First-principles data

Compound & Space group & System & Method & Result \\
\hline
Bi$_2$O$_2$Te & I4/mmm & +3% uniaxial strain along [001], other dimensions held & AM05+SOC & electronic DOS in a window of about ±0.2 eV centered on the Fermi energy 0.113 states/eV per atom \\
HfTaWMo & Pmmm & - & DFT-HSE06 & electronic DOS in a window of about ±0.2 eV centered on the Fermi energy 1.020 states/eV per atom; average band velocity magnitude at E$_F$ 5.797 10⁵ m/s \\
WAl$_2$ & Cmcm & - & DFT-HSE06 & electronic DOS in a window of about ±0.2 eV centered on the Fermi energy 0.166 states/eV per atom \\
NiSn & Pmmn & - & AM05 & electronic DOS in a window of about ±0.2 eV centered on the Fermi energy 0.400 states/eV per atom; average band velocity magnitude at E$_F$ 5.704 10⁵ m/s \\